Simulation summary

- CeAs5 [P21/m], at 3 GPa: HISS N(E) within ~0.4 eV of EF 0.143 states/eV per atom, largest atomic spin magnetic moment 0.977 μB
- triclinic Ba8GeP8Sn3 [#1], -0.8% biaxial strain in the (001) plane: HSEsol calculated smallest direct gap 0.857 eV
- trigonal HgMg5S4Se2 [#156], -3% biaxial strain in the (11-20) plane: r2SCAN meta-GGA calculated smallest direct gap 1.562 eV
- Sr2In3GaO8 [R-3m]: DFT (PBEsol) (remark: doubtful) hole effective mass mh* harmonically averaged over directions 1.933 m_e